{"formula": "monoclinic Mo2Si3C5", "sg": "Cm", "xc": "DFT-r2SCAN", "lattice constant a [Å]": 5.695, "lattice constant b [Å]": 15.28, "lattice constant c [Å]": 3.179}
{"formula": "orthorhombic Hf3Ir3Co3AlIn2", "sg": "Imm2", "xc": "DFT-PBEsol", "volume [Å³/atom]": 15.4}
{"formula": "orthorhombic KCaClBr2", "sg": "Cmcm", "case": "(110)-oriented surface, 12.1 Å thick film", "xc": "DFT-PBEsol", "surface energy [J/m2]": 0.31}
{"formula": "trigonal In6N4PAs", "sg": "P3m1", "case": "neutral antisite arsenic on the indium sublattice (site 5 of 6), supercell size: 36 atoms, reference: pure elements", "xc": "MS1", "remark": "doubtful: it includes the strain energy of another functional's geometry", "defect formation energy [eV]": 2.10}
{"formula": "rhombohedral BaSrPtZn", "sg": "R3m", "case": "strontium-site magnesium, 1 out of 7", "xc": "DFT-r2SCAN", "lattice constant a [Å]": 4.457, "lattice constant c [Å]": 24.24, "mean distance from the doped site to its 6 nearest neighbours [Å]": 2.880, "change in volume per atom [%]": -1.866}
{"formula": "triclinic In3Ga3P4Sb2", "sg": "P1", "case": "neutral antisite antimony on the gallium sublattice (next to 1 In, 1 P and 2 Sb), 36-atom simulation cell", "xc": "DFT-r2SCAN", "mean outward shift of the defect site's first shell of neighbours [Å]": 0.379, "largest shift of a host atom [Å]": 1.019}
{"formula": "hexagonal Hf2AuN", "sg": "P6_3/mmc", "case": "gold-site antimony, 1 out of 8", "xc": "r2SCAN+D3(BJ)-ATM+SOC", "remark": "doubtful: it includes the strain energy of another functional's geometry", "substitution energy [eV]": 0.15}
{"formula": "tetragonal Fr2NbSeBr5", "sg": "I4mm", "case": "(100)-oriented surface, 3.8 Å thick film", "xc": "HSE12", "ionization energy [eV]": 6.82}